We ran LAK on r2SCAN geometries on an O atom (bonded to 2 In and 1 Ga at 1.87 to 2.24 Å) in indium gallium oxide (amorphous, 3 In per 1 Ga) (melt-quench model no. 6, without defects) (remark: such values missed their lab check; a learned potential made the glass) and found that its ¹⁷O C_Q is 3.78 MHz.

We ran HSE06 on r2SCAN geometries on an O atom (bonded to 4 In; 3.28 Å from the defect) at an O vacancy (charge +2; the missing O was bonded to 3 In; nearest metals In at 2.3 Å, In at 2.3 Å, In at 2.6 Å, In at 3.0 Å and In at 3.5 Å) in In<sub>2</sub>O<sub>3</sub> in the amorphous phase (remark: such values missed their lab check; a learned potential made the glass; includes a lasting rearrangement of the glass) and found that its ¹⁷O C_Q is 2.46 MHz.

We ran LAK on r2SCAN geometries on an O atom (bonded to 3 Ga; 2.53 Å from the defect) at interstitial H (charge -1; as a hydroxyl; nearest metals Ga at 2.4 Å, Ga at 2.4 Å, Ga at 2.7 Å, Zn at 2.8 Å and Ga at 3.1 Å) in gallium zinc oxide (amorphous, 2 Ga per 1 Zn) (remark: such values missed their lab check; a learned potential made the glass; metals trap two of the electrons; includes a lasting rearrangement of the glass) and found that its ¹⁷O C_Q is 5.40 MHz.

We ran DFT (r2SCAN) on an O atom (bonded to 2 In and 2 Zn; 3.41 Å from the defect) at an O vacancy holding one H (charge -1; as H on metal; the missing O was bonded to 1 In and 2 Zn; nearest metals Zn at 1.7 Å, Zn at 1.9 Å, In at 2.1 Å, Zn at 3.3 Å and Zn at 3.5 Å) in indium zinc oxide (amorphous, 1 In per 1 Zn) (remark: such values missed their lab check; a learned potential made the glass; it may ionize in a larger cell; metals trap two of the electrons, and in HSE06 such forms are almost never as stable as charge +1) and found that its ¹⁷O C_Q is -1.00 MHz and its asymmetry η<sub>Q</sub> of the quadrupole coupling tensor is 0.86.

When an O atom (bonded to 3 In and 1 Ga at 1.97 to 2.27 Å) in indium gallium oxide (amorphous, 1 In per 1 Ga) (melt-quench model no. 7, without defects) is calculated with LAK on r2SCAN geometries (remark: such values missed their lab check; a learned potential made the glass), the ¹⁷O C_Q is 1.12 MHz.

We ran r2SCAN with semicore states on an O atom (bonded to 4 Zn at 1.88 to 2.07 Å) in gallium zinc oxide (amorphous, 1 Ga per 5 Zn) (melt-quench model no. 7, without defects) (remark: such values missed their lab check; a learned potential made the glass) and found that its ¹⁷O C_Q is 2.89 MHz.

When an O atom (bonded to 2 In and 2 Zn; 3.62 Å from the defect) at interstitial H (charge +1; as a hydroxyl; nearest metals In at 2.6 Å, In at 2.6 Å, In at 2.7 Å, Zn at 2.8 Å and Zn at 2.9 Å) in indium zinc oxide (amorphous, 2 In per 1 Zn) is calculated with HSE06 on r2SCAN geometries (remark: such values missed their lab check; a learned potential made the glass), the ¹⁷O C_Q is 2.34 MHz.

When an O atom (bonded to 3 Ga at 1.78 to 1.93 Å) in Ga<sub>2</sub>O<sub>3</sub> in the amorphous phase (melt-quench model no. 6, without defects) is calculated with LAK on r2SCAN geometries (remark: such values missed their lab check; a learned potential made the glass), the ¹⁷O C_Q is 5.23 MHz.

When an O atom (bonded to 1 In and 2 Ga; 3.22 Å from the defect) at interstitial H (charge +1; as a hydroxyl; nearest metals Ga at 2.4 Å, In at 2.6 Å, Ga at 2.7 Å, Ga at 2.9 Å and Ga at 3.0 Å) in indium gallium oxide (amorphous, 1 In per 5 Ga) is calculated with DFT (r2SCAN) (remark: such values missed their lab check; a learned potential made the glass; the sign means little, as η is near 1), the ¹⁷O C_Q is 3.20 MHz and the asymmetry η<sub>Q</sub> of the quadrupole coupling tensor is 0.97.

We ran LAK on r2SCAN geometries on an O atom (bonded to 3 In; 2.28 Å from the defect) at an O vacancy (charge +2; the missing O was bonded to 3 In; nearest metals In at 1.9 Å, In at 2.1 Å, In at 3.0 Å, In at 3.6 Å and In at 3.7 Å) in indium zinc oxide (amorphous, 5 In per 1 Zn) (remark: such values missed their lab check; a learned potential made the glass; includes a lasting rearrangement of the glass) and found that its ¹⁷O C_Q is 5.13 MHz.

We ran HSE06 on r2SCAN geometries on an O atom (bonded to 2 In, 1 Ga and 1 Zn; 3.22 Å from the defect) at an O vacancy with one H 2.4 Å away (charge -1; as H on metal; the missing O was bonded to 3 In and 1 Ga; the metals nearest to the vacant site are Ga at 1.4 Å, In at 1.9 Å, In at 2.1 Å, In at 2.5 Å and Ga at 3.4 Å) in InGaZnO<sub>4</sub> in the amorphous phase (remark: such values missed their lab check; a learned potential made the glass; it may ionize in a larger cell; metals trap two of the electrons, and in HSE06 such forms are almost never as stable as charge +1) and found that its ¹⁷O C_Q is 2.27 MHz.

When an O atom (bonded to 1 In and 3 Zn; 3.50 Å from the defect) at an O vacancy (charge 0; the missing O was bonded to 4 Zn; nearest metals Zn at 1.6 Å, Zn at 1.7 Å, Zn at 1.8 Å, Zn at 2.4 Å and Zn at 3.4 Å) in amorphous In-Zn oxide (In:Zn = 1:2) is calculated with DFT (r2SCAN) (remark: such values missed their lab check; a learned potential made the glass), the ¹⁷O C_Q is 3.17 MHz and the asymmetry η<sub>Q</sub> of the quadrupole coupling tensor is 0.56.

We ran LAK on r2SCAN geometries on an O atom (bonded to 3 Ga at 1.86 to 2.03 Å) in indium gallium oxide (amorphous, 1 In per 2 Ga) (melt-quench model no. 5, without defects) (remark: such values missed their lab check; a learned potential made the glass) and found that its ¹⁷O C_Q is 5.36 MHz.

We ran DFT (r2SCAN) on an O atom (bonded to 2 In and 2 Ga; 3.85 Å from the defect) at an O vacancy holding two H (charge 0; as two H on metals; the missing O was bonded to 3 In and 1 Ga; nearest metals In at 2.1 Å, Ga at 2.2 Å, In at 2.4 Å, In at 2.4 Å and Ga at 3.7 Å) in amorphous In-Ga-Zn oxide (In:Ga:Zn = 3:2:1) (remark: such values missed their lab check; a learned potential made the glass) and found that its ¹⁷O C_Q is -1.27 MHz and its asymmetry η<sub>Q</sub> of the quadrupole coupling tensor is 0.68.

When an O atom (bonded to 2 In and 1 Ga; 2.89 Å from the defect) at an O vacancy holding two H (charge 0; as two H on metals; the missing O was bonded to 1 In and 2 Ga; nearest metals Ga at 1.9 Å, Ga at 2.0 Å, In at 2.5 Å, In at 3.1 Å and In at 3.3 Å) in indium gallium oxide (amorphous, 2 In per 1 Ga) is calculated with LAK on r2SCAN geometries (remark: such values missed their lab check; a learned potential made the glass; the sign means little, as η is near 1), the ¹⁷O C_Q is 4.70 MHz.

When an O atom (neighbours Ga at 1.84 Å (which has 4 O), Ga at 1.92 Å (4 O), Zn at 1.98 Å (3 O); 2.45 Å from the defect) at an O vacancy holding one H (charge +1; as H on metal; the missing O was bonded to 1 Ga and 3 Zn; nearest metals Zn at 1.9 Å, Zn at 1.9 Å, Ga at 2.0 Å, Zn at 2.4 Å and Zn at 3.7 Å) in gallium zinc oxide (amorphous, 1 Ga per 1 Zn) is calculated with HSE06 on r2SCAN geometries (remark: such values missed their lab check; a learned potential made the glass), the ¹⁷O C_Q is 5.14 MHz and the asymmetry η<sub>Q</sub> of the quadrupole coupling tensor is 0.87.

When an O atom (bonded to 2 In and 2 Zn; 3.26 Å from the defect) at an O vacancy (charge 0; the missing O was bonded to 2 In and 2 Zn; nearest metals In at 1.5 Å, In at 2.0 Å, Zn at 2.5 Å, Zn at 2.9 Å and Zn at 3.0 Å) in indium zinc oxide (amorphous, 1 In per 3 Zn) is calculated with LAK on r2SCAN geometries (remark: such values missed their lab check; a learned potential made the glass; includes a lasting rearrangement of the glass), the ¹⁷O C_Q is 2.11 MHz.

We ran LAK on r2SCAN geometries on an O atom (bonded to 4 In; 2.97 Å from the defect) at an O vacancy (charge +2; the missing O was bonded to 4 In; nearest metals In at 2.2 Å, In at 2.4 Å, In at 2.5 Å, In at 2.7 Å and In at 3.6 Å) in a-InGaZnO (In:Ga:Zn = 4:1:1) (remark: such values missed their lab check; a learned potential made the glass) and found that its ¹⁷O C_Q is -3.66 MHz.

When an O atom (bonded to 3 In; to 4 In without the defect; 2.75 Å from the defect) at an O vacancy with one H 2.7 Å away (charge -1; as H on metal; the missing O was bonded to 1 In, 1 Ga and 1 Zn; the metals nearest to the vacant site are Ga at 1.6 Å, Zn at 1.7 Å, In at 2.3 Å, Zn at 3.2 Å and Zn at 3.7 Å) in a-InGaZnO (In:Ga:Zn = 5:1:6) is calculated with DFT (r2SCAN) (remark: such values missed their lab check; a learned potential made the glass; it may ionize in a larger cell; metals trap two of the electrons, and in HSE06 such forms are almost never as stable as charge +1), the ¹⁷O C_Q is 5.29 MHz and the asymmetry η<sub>Q</sub> of the quadrupole coupling tensor is 0.55.

When an O atom (of a hydroxyl; neighbours Ga at 1.87 Å (which has 4 O), Zn at 2.28 Å (3 O), In at 2.41 Å (6 O); H at 0.973 Å; 0.97 Å from the defect) at interstitial H (charge -1; as a hydroxyl; nearest metals Zn at 2.2 Å, Ga at 2.2 Å, In at 2.7 Å, Zn at 2.8 Å and Ga at 3.1 Å) in amorphous In-Ga-Zn oxide (In:Ga:Zn = 1:2:1) is calculated with DFT (r2SCAN) (remark: such values missed their lab check; a learned potential made the glass; metals trap two of the electrons, and in HSE06 such forms are almost never as stable as charge +1; the sign means little, as η is near 1), the ¹⁷O C_Q is 6.06 MHz and the asymmetry η<sub>Q</sub> of the quadrupole coupling tensor is 0.84.

When an O atom (bonded to 3 Ga; 3.34 Å from the defect) at an O vacancy with one H 3.9 Å away (charge +1; as H on metal; the missing O was bonded to 3 Ga; the metals nearest to the vacant site are Ga at 1.8 Å, Ga at 2.1 Å, Ga at 2.4 Å, Ga at 2.9 Å and Ga at 3.2 Å) in gallium zinc oxide (amorphous, 5 Ga per 1 Zn) is calculated with LAK on r2SCAN geometries (remark: such values missed their lab check; a learned potential made the glass), the ¹⁷O C_Q is 4.49 MHz.

We ran HSE06 on r2SCAN geometries on an O atom (bonded to 3 In and 1 Zn; 3.27 Å from the defect) at an O vacancy with one H 3.4 Å away (charge -1; as H on metal; the missing O was bonded to 1 In, 1 Ga and 2 Zn; the metals nearest to the vacant site are In at 1.4 Å, In at 2.1 Å, In at 2.1 Å, Zn at 3.0 Å and Ga at 3.4 Å) in a-InGaZnO (In:Ga:Zn = 4:2:3) (remark: such values missed their lab check; a learned potential made the glass; metals trap two of the electrons, and in HSE06 such forms are almost never as stable as charge +1) and found that its ¹⁷O C_Q is -2.61 MHz.

We ran LAK on r2SCAN geometries on an O atom (bonded to 4 Zn; 3.60 Å from the defect) at interstitial H (charge +1; as a hydroxyl; nearest metals Zn at 2.3 Å, Zn at 2.4 Å, Ga at 2.5 Å, Zn at 2.5 Å and Zn at 2.5 Å) in gallium zinc oxide (amorphous, 1 Ga per 2 Zn) (remark: such values missed their lab check; a learned potential made the glass) and found that its ¹⁷O C_Q is 1.41 MHz.

We ran LAK on r2SCAN geometries on an O atom (bonded to 4 Zn; 2.97 Å from the defect) at an O vacancy holding one H (charge +1; as H on metal; the missing O was bonded to 1 Ga and 2 Zn; nearest metals Zn at 1.8 Å, Ga at 1.8 Å, Ga at 2.8 Å, Zn at 2.9 Å and Zn at 3.4 Å) in amorphous In-Ga-Zn oxide (In:Ga:Zn = 1:3:6) (remark: such values missed their lab check; a learned potential made the glass; the sign means little, as η is near 1) and found that its ¹⁷O C_Q is 1.08 MHz.